At the r2SCAN level, EuAu₂F₈ (space group No. 97) shows a heat of formation of -2.13 eV per atom. At the r2SCAN level, CdTi₂S₄ (space group No. 227) shows a theoretical density of 3.90 g/cc, an energy relative to competing phases of 57 meV/atom, a cohesive energy of the solid of 4.53 eV per atom and a density of states at the Fermi level of 0.62 per eV per atom. At the r²SCAN+rVV10 level, BPS₄ (space group No. 23) shows a theoretical density of 2.17 g/cc, an energy relative to competing phases of -20 meV/atom and a cohesive energy of the solid of 4.05 eV per atom. When it is measured, the density is 2.12 g/cm³ (α, orthorhombic, calculated from measured lattice parameters, X-ray). According to HSEsol, Ag2TeSe2S (space group Cc) has a theoretical minimum direct energy gap of 1.77 eV, a theoretical Eg^SOC of 1.65 eV, a theoretical density of 6.03 g/cc and an energy relative to competing phases of -3 meV/atom. At the DD-r²SCANH with spin-orbit coupling level, NaLiCu2S2 (space group Pmc21) shows an offset of the lowest direct gap above the band gap computed with DD-r²SCANH of 0.17 eV. According to HSE06, BaZnPF (space group No. 129) has a theoretical electronic band gap of 1.23 eV. According to r²SCAN+rVV10, KAg₂F₄ (space group No. 139) has a heat of formation of -1.73 eV per atom. At the r2SCAN level, CaS₂O₆ (space group No. 14) shows an atomic volume of 16.3 Å3/atom.